[r2SCAN+rVV10] free-standing (001) slab of polar orthorhombic (Pca21) ZrO2 with 6 cation layers, polar axis c, with 2 × (O added as a peroxide) on each face per 27 Å² cell, faces named by its polarization as cut (remark: not checked against measurements; the film left that phase as it relaxed, and what it became depends on the search): average Bader charge per cation in cation layer 1 from the P+ surface = 2.62 e, average Bader charge per cation in cation layer 2 from the P+ surface = 2.68 e, average Bader charge per cation in cation layer 3 from the P+ surface = 2.68 e, average Bader charge per cation in cation layer 4 from the P+ surface = 2.68 e, average Bader charge per cation in cation layer 5 from the P+ surface = 2.68 e, average Bader charge per cation in cation layer 6 from the P+ surface = 2.62 e
[r2SCAN+rVV10] free-standing (011) slab of polar orthorhombic (Pca21) HfO2 with 8 cation layers, P along c, 1 F⁻ adsorbed on the P+ surface and 1 F substituting for O on the P− surface per 37 Å² (remark: not checked against measurements): average Bader charge per cation in cation layer 1 from the P+ surface = 2.63 e, average Bader charge per cation in cation layer 2 from the P+ surface = 2.64 e, average Bader charge per cation in cation layer 3 from the P+ surface = 2.66 e, average Bader charge per cation in cation layer 4 from the P+ surface = 2.66 e, average Bader charge per cation in cation layer 5 from the P+ surface = 2.66 e, average Bader charge per cation in cation layer 6 from the P+ surface = 2.66 e
[r2SCAN+rVV10] free-standing (001) slab of polar orthorhombic (Pca21) Hf0.5Zr0.5O2 with 2 cation layers, polar axis c, Hf and Zr in alternate planes, 1×2 cell, with 1 × (O²⁻ added on the positive face and O²⁻ taken off on the negative face) per 53 Å² cell, faces named by its polarization as cut (remark: not checked against measurements; the film left that phase as it relaxed, and what it became depends on the search): average Bader charge per cation in cation layer 1 from the P+ surface = 2.58 e, average Bader charge per cation in cation layer 2 from the P+ surface = 2.58 e